First-principles data

Task: estimate the HSE06 result for In2Al2As3Sb (space group Amm2).
Answer: calculated smallest direct gap 0.597 eV

Q: What does mBEEF give for Ta5NbC3 (space group Cm)?
A: The density of states within about 0.4 eV of the Fermi level is 0.376 states/eV per atom and the energy of mixing from Nb2C and Ta2C in the P-31m structure is -1.409 meV/atom.

Q: What does OFR2 give for W2Si3C5 (space group R3m)?
A: The volume is 11 Å³/atom.

Q: What does WC give for Ti4In3 (space group P6/mmm)?
A: The volume is 19 Å³/atom.

Task: estimate the LAK result for CsKHgO2 (space group I4mm).
Answer: volume 26 Å³/atom

Task: estimate the r2SCAN-L result for HfV2Rh9 (space group P-3m1).
Answer: density of states within about 0.4 eV of the Fermi level 0.737 states/eV per atom

Q: What does r2SCAN+D3(BJ) give for TiVI6 (space group P-31m) (remark: not the ground state)?
A: The lowest optical phonon at the zone centre (negative if imaginary) is -88.48 cm⁻¹.

Q: What does AM05 give for ScNaTe2 (space group P-421m)?
A: The formation energy is -1.0 eV/atom.